{"formula": "GaLa2Ni3Si4", "sg": "P-4m2, #115", "xc": "r²SCAN", "average Bader charge of La [e]": 1.48, "average Bader charge of Ni [e]": -0.65, "average Bader charge of Ga [e]": 0.00, "average Bader charge of Si [e]": -0.25}
{"formula": "Mo3Se4", "sg": "R-3", "xc": "r²SCAN", "average Bader charge of Mo [e]": 0.88, "average Bader charge of Se [e]": -0.66}
{"formula": "C18H20CdN6O8", "sg": "P-1", "xc": "r²SCAN+rVV10", "average Bader charge of Cd [e]": 1.39, "average Bader charge of C [e]": 0.45, "average Bader charge of O [e]": -1.27, "average Bader charge of N [e]": -0.99, "average Bader charge of H [e]": 0.33}
{"formula": "MnO24P6Sb3", "sg": "P1, #1", "xc": "r²SCAN+U", "average Bader charge of Mn [e]": 2.02, "average Bader charge of Sb [e]": 3.30, "average Bader charge of P [e]": 3.91, "average Bader charge of O [e]": -1.47}
{"formula": "Ce2Ge2In", "sg": "P4/mbm, #127", "xc": "r²SCAN", "average Bader charge of Ce [e]": 1.35, "average Bader charge of In [e]": -0.37, "average Bader charge of Ge [e]": -1.17}
{"formula": "Cs2GeO12W3", "sg": "C2, #5", "xc": "r²SCAN", "average Bader charge of Cs [e]": 0.92, "average Bader charge of Ge [e]": 2.63, "average Bader charge of W [e]": 3.14, "average Bader charge of O [e]": -1.16}
{"formula": "BeBr6Sn2", "sg": "C2/c, #15", "xc": "r²SCAN+rVV10", "average Bader charge of Be [e]": 1.69, "average Bader charge of Sn [e]": 1.18, "average Bader charge of Br [e]": -0.67}
{"formula": "Bi2In4Mg", "sg": "Cmmm, #65", "xc": "r²SCAN+rVV10", "average Bader charge of Mg [e]": 1.49, "average Bader charge of In [e]": -0.01, "average Bader charge of Bi [e]": -0.72}
{"formula": "Fe3LaSi2", "sg": "P63/mmc, #194", "xc": "r²SCAN", "average Bader charge of La [e]": 1.45, "average Bader charge of Fe [e]": -0.10, "average Bader charge of Si [e]": -0.58}
{"formula": "Ca2(O2)F2", "sg": "C2/m", "xc": "r²SCAN", "average Bader charge of Ca [e]": 1.64, "average Bader charge of O [e]": -0.79, "average Bader charge of F [e]": -0.85}
{"formula": "LaYCo", "sg": "Cm", "xc": "r²SCAN", "average Bader charge of La [e]": 0.70, "average Bader charge of Y [e]": 1.01, "average Bader charge of Co [e]": -1.71}
{"formula": "GaLa2Mg", "sg": "Cmcm, #63", "xc": "r²SCAN", "average Bader charge of La [e]": 0.90, "average Bader charge of Mg [e]": 0.52, "average Bader charge of Ga [e]": -2.32}
{"formula": "Ca3Ir2Sn4", "sg": "C2/m, #12", "xc": "r²SCAN", "average Bader charge of Ca [e]": 1.41, "average Bader charge of Ir [e]": -1.54, "average Bader charge of Sn [e]": -0.29}
{"formula": "Sr5(AsO4)3(O2)", "sg": "P63/m", "xc": "r²SCAN", "average Bader charge of Sr [e]": 1.68, "average Bader charge of As [e]": 2.78, "average Bader charge of O [e]": -1.20}
{"formula": "AuScZn", "sg": "Immm, #71", "xc": "r²SCAN", "average Bader charge of Sc [e]": 1.61, "average Bader charge of Au [e]": -1.40, "average Bader charge of Zn [e]": -0.21}
{"formula": "CoLa5Pb3", "sg": "P63/mcm, #193", "xc": "r²SCAN", "average Bader charge of La [e]": 1.29, "average Bader charge of Co [e]": -1.33, "average Bader charge of Pb [e]": -1.70}
{"formula": "Ti3AuC", "sg": "P21/m", "xc": "r²SCAN", "average Bader charge of Ti [e]": 1.25, "average Bader charge of Au [e]": -1.54, "average Bader charge of C [e]": -2.21}
{"formula": "C9H10NO12Pr", "sg": "P-1", "xc": "r²SCAN+rVV10", "average Bader charge of N [e]": -1.33, "average Bader charge of H [e]": 0.59, "average Bader charge of Pr [e]": 2.38, "average Bader charge of C [e]": 0.92, "average Bader charge of O [e]": -1.26}
{"formula": "Ag5Al5Ca2", "sg": "Pmmm, #47", "xc": "r²SCAN", "average Bader charge of Ca [e]": 1.41, "average Bader charge of Ag [e]": -1.12, "average Bader charge of Al [e]": 0.55}
{"formula": "Mn3Ni", "sg": "P4/mmm", "xc": "r²SCAN", "average Bader charge of Mn [e]": 0.23, "average Bader charge of Ni [e]": -0.68}
{"formula": "NbNiP2", "sg": "P63/mmc", "xc": "r²SCAN", "average Bader charge of Nb [e]": 1.25, "average Bader charge of Ni [e]": 0.20, "average Bader charge of P [e]": -0.72}
{"formula": "CaFeGe2Mn", "sg": "I-4m2, #119", "xc": "r²SCAN", "average Bader charge of Ca [e]": 1.41, "average Bader charge of Mn [e]": 0.48, "average Bader charge of Fe [e]": 0.19, "average Bader charge of Ge [e]": -1.04}
{"formula": "CrMgO6Si2", "sg": "C2/c, #15", "xc": "r²SCAN+U", "average Bader charge of Mg [e]": 1.77, "average Bader charge of Cr [e]": 1.50, "average Bader charge of Si [e]": 3.33, "average Bader charge of O [e]": -1.66}
{"formula": "Al2CaGe2O8", "sg": "P-3, #147", "xc": "r²SCAN", "average Bader charge of Ca [e]": 1.68, "average Bader charge of Al [e]": 2.57, "average Bader charge of Ge [e]": 2.51, "average Bader charge of O [e]": -1.48}